Calculated properties

With LDA, we obtain for barium lanthanum hafnium oxide (Ba2LaHfO6) (C2/m, #12) a theoretical VBM–CBM gap of 0.0 eV.
With PBEsol, we obtain for WRu3 intermetallic (Pmm2, #25) a theoretical VBM–CBM gap of 0.0 eV.
With HSE06, we obtain for scandium nickel arsenide (ScNiAs) (F-43m, #216) (-1% biaxial strain in the (001) plane) a theoretical VBM–CBM gap of 0.7 eV.
With LDA+SOC, we obtain for Cd3N2 (cadmium nitride) (P-3m1, #164) (on the lattice of Ca3N2) a theoretical VBM–CBM gap of 0.0 eV.
Calculations on In2BiSbS2 (Cm, #8) with evGW0@r²SCAN yield a theoretical VBM–CBM gap of 1.6 eV.
Calculations on strontium zinc copper arsenide (SrZnCu2As2) (P-3m1, #164) with PBEsol yield a theoretical VBM–CBM gap of 0.0 eV.
With HSE06, we obtain for TaHf2Mo3Al2 intermetallic (C2, #5) a theoretical VBM–CBM gap of 0.0 eV.
Calculations on TaMoCSe2 (P3m1, #156) with HISS yield a theoretical VBM–CBM gap of 0.0 eV.
Calculations on Al2AsSb (P-4m2, #115) (-1% uniaxial strain along [110]) with GAM yield a theoretical VBM–CBM gap of 0.7 eV.
With HSE06, we obtain for Rb2MgHgF6 (Fm-3m) a theoretical VBM–CBM gap of 4.9 eV.
Calculations on Mg4NiRh intermetallic (Cmmm, #65) with r²SCAN-L yield a theoretical VBM–CBM gap of 0.0 eV.
With r²SCAN, we obtain for K2RuZnC6N6 (Fm-3m, #225) a theoretical VBM–CBM gap of 4.3 eV.
With HSE06, we obtain for V8Rh (I4/mmm) (+1.2% uniaxial strain along [001]) a theoretical VBM–CBM gap of 0.0 eV.
Calculations on BiBr3 (bismuth bromide) (C2/m, #12) with SOGGA11-X yield a theoretical VBM–CBM gap of 5.1 eV.
Calculations on ScAgSe2 (P-3m1) with PBEsol yield a theoretical VBM–CBM gap of 0.4 eV.
Calculations on sodium cadmium lead oxide (Na2CdPbO4) (I-42m, #121) with HSE06 yield a theoretical VBM–CBM gap of 2.2 eV.
In experiments on unstrained Sc2S3 (Fddd), the band gap is 2.78 eV. With RS-DDH, we obtain for Sc2S3 (scandium(III) sulfide) (R-3c, #167) (+1.6% biaxial strain in the (11-20) plane) a theoretical VBM–CBM gap of 2.5 eV.
With LDA, we obtain for BaCaCu2Ag2 intermetallic (P-3m1, #164) a theoretical VBM–CBM gap of 0.0 eV.
Calculations on SnSb2O6 (C2/c, #15) with r²SCAN yield a theoretical VBM–CBM gap of 0.0 eV.
With B3PW91, we obtain for Tl2GeCl5Br (I4mm, #107) a theoretical VBM–CBM gap of 3.3 eV.
With HSE06, we obtain for Zr2GaC (C2/m) a theoretical VBM–CBM gap of 0.0 eV.
Experiment gives unstrained CdSe (phase not stated) a band gap of 1.74 eV (direct, approximate). Calculations on CdSe (Fm-3m) (+1% biaxial strain in the (001) plane) with HSE12 (remark: doubtful) yield a theoretical VBM–CBM gap of 0.8 eV.
Experimentally, unstrained MoRh (phase not stated) has a band gap of 0 eV (a metal, no gap). With PBEsol, we obtain for MoRh intermetallic (P-6m2, #187) (on the lattice of RuRh) a theoretical VBM–CBM gap of 0.0 eV.
Calculations on Si5C (P3m1) (on the lattice of Ge5C) with HSE06 yield a theoretical VBM–CBM gap of 0.0 eV.